crystal; space group; method; volume [Å³ per atom]
CsLiCd3O4; P2_1/m, No. 11; r2SCAN; 16.1